First-principles data

Q: What does r2SCAN-D4/SMD//B3LYP-D4 give for the aqueous cleavage of the Si-Si bond of SiHF2-SiH3 (a cluster model of silicon) by water (3 further explicit waters, in pure water, associative path) (remark: this method missed its lab check)?
A: The effective activation Gibbs energy at 25 °C (maximum rise above the lowest preceding minimum, reactants included) is 73.2 kJ mol⁻¹ and the log10 of the Eyring rate constant per bond (s⁻¹) in pure water at 25 °C is 0.0.

Q: What does HISS give for a Te_O center in monoclinic ZrO2 (on the O site with 4 Zr neighbours at a mean 2.21 Å, net spin 1 μB at charge +3 and 0 μB at charge +2, in a metastable form at charge +2) (remark: it has rearranged away from the named sites; one charge is never the lowest (negative U); such barriers missed their lab check, and real ones can be far lower)?
A: The height of the crossing point above the initial-state minimum in the configuration coordinate diagram, electron capture at q = +3 is 0.63 eV and the Marcus barrier for electron capture in charge state +3 is 0.63 eV.

Q: What does B2GP-PLYP-D3(BJ)//ωB97X-D3(BJ) give for the gas-phase dissociative electron attachment e⁻ + Si(OMe)2(OiPr) → Si(OMe)(OiPr) + OCH3⁻ (remark: not checked against measurements)?
A: The thermodynamic threshold (T = 0 K) is 1.36 eV.

Task: estimate the RPBE on r2SCAN geometries result for an Al_N center in Nb2N (P-31m) (the lowest of the inequivalent sites) (remark: not checked against measurements).
Answer: heat of solution of aluminum (references: bulk Al, N2) 5.87 eV

Q: What does r2SCAN ΔSCF on r2SCAN+rVV10 geometries give for a Cl atom (in a molecule with no bond to the surface; bonded to 2 F) of intact adsorbed ClF3 on clean surface of InGaZnO4 in the amorphous phase (coverage 0.86 per nm²) (remark: its lab check passed, but had no case like this; one small patch, and a learned potential made the glass; partly dissociated, with a bond stretched by over 18%; at best metastable, as a reacted form is lower; less sure, as electrons probably drifted into a level that the hole pulls down; a charge-transfer final state, so the main line may lie higher)?
A: The Cl 2p3/2 binding energy (referenced to the vacuum level of the adsorbate-free surface, calibrated to one measured line) is 209.46 eV.

Q: What does ωB97M-V//ωB97X-D3(BJ) give for the formation of the CHCHO⁺/H⁻ ion pair (cation rearranged) in electron collisions with free CH2CHO molecules (parent molecule: vinoxy radical) (remark: not checked against measurements)?
A: The thermodynamic threshold (T = 0 K) is 10.27 eV.

Q: What does r²SCAN give for the Σ3 (441)/(225)[1-10] asymmetric tilt grain boundary in diamond-cubic Si (remark: not checked against measurements)?
A: The ideal work of separation is 2.97 J/m².

Q: What does harmonic transition-state theory on r2SCAN+rVV10//rev-vdW-DF2 give for the reaction Si3H8* → SiH3SiH2* + SiH3* on Mo/Si-terminated tetragonal MoSi2(110) (remark: the same calculation in rev-vdW-DF2 missed its lab check on barriers; it probably has a faster way to split)?
A: The log10 of the reactive sticking coefficient at 300 °C is 0.0.

Q: What does B2GP-PLYP-D3(BJ)//ωB97X-D3(BJ) give for the gas-phase dissociative electron attachment e⁻ + TiCp(NH2)3 → Ti(NH2)3⁻ + Cp (remark: not checked against measurements; a ground state's spin is unsure)?
A: The thermodynamic threshold (T = 0 K) is 3.80 eV.

Task: estimate the ωB97M-V//ωB97X-D3(BJ) result for gaseous SnMe3(CF3) (name: trimethyl(trifluoromethyl)tin) (remark: not checked against measurements; the ion is at best metastable).
Answer: anion VDE 1.61 eV

Q: What does HSE06 (partly with r2SCAN force constants) + T-matrix and Boltzmann transport give for N on P's site in zinc-blende BP (F-43m) (neutral) (remark: the same calculation in r2SCAN missed its lab check)?
A: The κ_L at 300 K with 1 × 10¹⁷ defects/cm³ is 535 W/m-K, the k_L (300 K, defect conc. 1e18 cm⁻³) is 533 W/m-K, the lattice thermal conductivity κ_l (300 K, 1e19 defects/cm³) is 512 W/m-K, the lattice thermal conductivity at 300 K for a defect concentration of 1 × 10²⁰ cm⁻³ is 398 W/m-K and the κ_L at 300 K with 1 × 10²¹ defects/cm³ is 200 W/m-K.

Q: What does HISS + transition-state theory with r2SCAN prefactors give for O-vacancy defect in a-In-Ga-Zn-O of metal composition In:Ga:Zn = 1:4:1 (atomic) (174-atom sample no. 6) (remark: a learned potential made the glass; not checked against measurements; the highest saddle's energy is only estimated)?
A: The log10 D (cm²/s) at 100 °C, q = +2 is -29.5, the log10 D (cm²/s) at 200 °C, q = +2 is -23.6, the log10 D (cm²/s) at 300 °C, q = +2 is -19.7 and the log10 D (cm²/s) at 400 °C, q = +2 is -17.0.

Task: estimate the CCSD(T)//ωB97X-D3(BJ) result for the gas-phase dissociative electron attachment e⁻ + PdMe → Pd⁻ + CH3 (remark: not checked against measurements).
Answer: thermodynamic threshold (T = 0 K) 1.36 eV

Q: What does ωB97M-V//ωB97X-D3(BJ) give for the gas-phase electron-impact dissociative ionization e + TaHF3 → TaF3⁺ + H + 2e (remark: not checked against measurements)?
A: The thermodynamic threshold (T = 0 K) is 10.85 eV.

Task: estimate the r2SCAN+rVV10 result for the anatase polymorph of TiO2 doped substitutionally with 1 Mg (for Ti) and interstitially with 2 H per 16 formula units (lowest arrangement found, stress-free, space group P1) (remark: not checked against measurements).
Answer: normalized projection of the VBM onto O atoms 0.97 and normalised weight w_Ti at the conduction band edge 0.98

Q: What does r2SCAN+rVV10 give for the reaction O-ZnEt* + H2O → O-Zn(OH)* + C2H6 (co-reactant's ligand exchange; following O-H* + ZnEt2 → O-ZnEt* + C2H6; the grafted Zn is bonded to one O and two OH of the surface) on hydroxylated (010) surface of β-Ga2O3 with terminal and bridging OH densities of 5.8 and 5.8 nm⁻², respectively (1.37 nm² cell)?
A: The transition-state interatomic distance of the H–C bond made in the reaction is 1.41 Å, the transition-state interatomic distance of the Zn–O bond made in the reaction is 2.71 Å, the TS bond length of the O–H bond that is cleaved is 1.27 Å, the TS bond length of the Zn–C bond that is cleaved is 2.08 Å and the lower bound on the imaginary mode frequency at the first-order saddle point is 1080 cm⁻¹.

Q: What does r²SCAN give for an O atom (bonded to 1 In, 1 Ga and 2 Zn; 2.75 Å from the defect) at interstitial H (charge -1; as a hydroxyl; nearest metals Zn at 2.4 Å, Zn at 2.5 Å, Zn at 2.8 Å, In at 2.9 Å and Ga at 2.9 Å) in amorphous multicomponent oxide with In, Ga and Zn cations in a mole ratio of 1:3:2 (remark: not checked against measurements; a learned potential made the glass; metals trap two of the electrons, and in HSE06 such forms are almost never as stable as charge +1; without the cell's charged background, about 0.2 eV higher per unit of positive charge; with the core hole its sign may differ)?
A: The O 1s binding energy shift in the initial-state approximation, relative to the O mean in the pristine film is -0.10 eV and the defect-induced initial-state shift in the O 1s binding energy of the same atom is 0.09 eV.

Task: estimate the optB88-vdW//rev-vdW-DF2 result for splitting of chemisorbed CNH into adsorbed CN and a hydrogen adatom on Si-terminated Mo3Si(110) (remark: the same calculation in rev-vdW-DF2 missed its lab check).
Answer: activation barrier relative to the adsorbed reactant 0.94 eV

Q: What does transition-state theory on optB88-vdW//r2SCAN+rVV10 give for (cyclopentadienyl)trimethoxohafnium adsorbed on TiN(111), with a full layer of O in the places of the next N, and H on one O in three (0.93 nm² cell, gas at 10 Pa) (remark: not checked against measurements; crowded by its periodic images)?
A: The log10 of the equilibrium fractional coverage by the intact molecule at 250 °C, ignoring reactions is -1.8.

Q: What does ωB97M-V/SMD//B3LYP-D4 give for the oxidation of the Si–H bond in the SiGe cluster model Si(GeH3)F2–H by HO2⁻ in water (3 further explicit waters, etchant at 1 mol/L, multistep oxidation) (remark: this method missed its lab check)?
A: The electronic energy of the reactant complex relative to the isolated reactants is -27.4 kJ mol⁻¹, the relative electronic energy of the adduct intermediate (separated reactants set to zero) is -113.3 kJ mol⁻¹ and the electronic energy of the product complex relative to the isolated reactants is -573.5 kJ mol⁻¹.

Q: What does PBE0-D3(BJ)/SMD//B3LYP-D4 give for the Si-N bond-breaking reaction in wet etching of silicon nitride by aqueous F⁻ (cluster model Si(NH2)2F-NH2) (3 further explicit waters, etchant at 1 mol/L, associative path) (remark: this method missed its lab check)?
A: The Gibbs free energy of the reactant complex relative to the separated reactants at 25 °C is 30.8 kJ mol⁻¹, the activation free energy from the separated reactants to the first transition state (Si–O bond formation) at 25 °C is 66.4 kJ mol⁻¹, the ΔG of the first intermediate (adduct) vs. separated reactants at 25 °C is 51.9 kJ mol⁻¹, the relative Gibbs energy of TS2 (2 H transfers, 25 °C, separated reactants = 0) is 64.1 kJ mol⁻¹, the ΔG(separated reactants → adduct Int2) at 25 °C is -8.0 kJ mol⁻¹ and the relative free energy ΔG of the adduct INT3 at 25 °C with the separated reactants as reference is -3.3 kJ mol⁻¹.

Q: What does HSE06 on r2SCAN geometries give for an O atom (bonded to 2 In and 1 Ga at 1.84 to 2.18 Å) in amorphous In-Ga-Zn oxide (In:Ga:Zn = 4:2:3) (defect-free, quenched sample 5) (remark: such values missed their lab check; a learned potential made the glass)?
A: The ¹⁷O quadrupole coupling constant (C_Q) is 5.97 MHz.

Q: What does ωB97M(2)//PBE0-D3(BJ) give for the gas-phase reaction GeH3(iPr) → GeH3 + iPr?
A: The bond dissociation energy at 298 K (as an enthalpy) is 306.0 kJ mol⁻¹.

Q: What does r2SCAN+rVV10 give for Si(OMe)4 adsorbed on bare Cu(111) (coverage 1.14 per nm², intact)?
A: The E_def(surface) is 0.05 eV, the E(adsorbate in adsorbed geometry) − E(relaxed free adsorbate) is 0.16 eV, the adsorbate-slab interaction energy, excluding deformation energies is -1.25 eV and the non-local van der Waals contribution to the adsorption energy is -0.66 eV.